DFT results

formula	symmetry	theory	range-separation parameter μ [Å⁻¹]
BeCN2	I-42d	a fit to the RPA's screening (on r2SCAN's bands)	1.42
Tl2HgCd3Te5	Cm	a fit to the RPA's screening (on r2SCAN's bands)	1.13
SrCO3 (strontium carbonate)	P6_3/m	a fit to the RPA's screening (on r2SCAN's bands)	1.32
Sb2Si3S6	I-43m	a fit to the RPA's screening (on r2SCAN's bands)	1.22
Tl2SnS3	Pnma	a fit to the RPA's screening (on r2SCAN's bands)	1.20
zavaritskite (bismuth oxide fluoride)	P4/nmm	a fit to the RPA's screening (on r2SCAN's bands)	1.36
chalcopyrite lithium gallium telluride	-	a fit to the RPA's screening (on r2SCAN's bands)	1.11
Ba2Sr2Ca(BO3)3Cl	C222_1	a fit to the RPA's screening (on r2SCAN's bands)	1.37
YAl3O6	C2/c	a fit to the RPA's screening (on r2SCAN's bands)	1.44
Si3O6Br	C2/m	a fit to the RPA's screening (on r2SCAN's bands)	1.22
Ga2O3	Im-3m	a fit to the RPA's screening (on r2SCAN's bands)	1.42
MgGeO3	C2/m	a fit to the RPA's screening (on r2SCAN's bands)	1.45
AlPO4 (aluminum orthophosphate)	P3_2	a fit to the RPA's screening (on r2SCAN's bands)	1.37
Bi2O3 (bismuth trioxide)	P4_2	a fit to the RPA's screening (on r2SCAN's bands)	1.17
ordered Hg0.5Cd0.5Se	Pna2_1	a fit to the RPA's screening (on r2SCAN's bands)	1.15
S	P4/n	a fit to the RPA's screening (on r2SCAN's bands)	1.18
LiSrP	P6_3/mmc	a fit to the RPA's screening (on r2SCAN's bands)	1.19